First-principles data

compound & space group & system & theory & remark & formation energy E_f [eV] \\
\hline
W3MoS2Te6 & Pmm2 & neutral S-on-W antisite (site 2 of 3), 48-atom cell, from the pure elements & HSE06 & doubtful: it includes the strain energy of another functional's geometry & 4.33 \\
ordered Hf0.5Zr0.5SnS4 & I-4m2 & neutral missing Sn atom (site 1 of 2), 24-atom supercell, elemental reference states & LAK & doubtful: it includes the strain energy of another functional's geometry & 4.04 \\
ordered Ta1.5Nb0.5CN & P3m1 & neutral missing N atom (next to 4 Ta), 32-atom supercell, elemental reference states & AM05 & doubtful: it includes the strain energy of another functional's geometry & 2.72 \\
HfNb2B4 & Immm & neutral O interstitial, 35-atom supercell, elemental reference states & r²SCAN+D3(BJ)-ATM & - & 0.01 \\
hexagonal LaH3O3 & P63/m & neutral H self-interstitial, 28-atom supercell, elemental reference states & HSE06 & - & 2.03 \\
AuCu3 & P63/mmc & neutral Cu on the Au site, 24-atom supercell, Au-rich conditions & r²SCAN-L & doubtful: it includes the strain energy of another functional's geometry & 0.16 \\
Sr3NbFe2O9 & P-3m1 & neutral Nb-on-Sr antisite (site 2 of 2), 45-atom cell, from the pure elements & HSE06 & doubtful: it includes the strain energy of another functional's geometry & -1.96 \\
Sc4RuRh2Sn & R-3m & neutral Sn on the Sc site (14-fold site), 32-atom supercell, elemental reference states & r²SCAN & - & 0.75 \\